compound	symmetry	functional	lowest q = 0 optical phonon frequency ν_opt (minus sign if imaginary) [cm^-1]
NiAs-type SbTi	-	PET-OMat-S (machine-learned potential)	137.4
rhombohedral In5NPSb3	R3m, rhombohedral	PET-MAD-S 1.6 (machine-learned potential)	21.11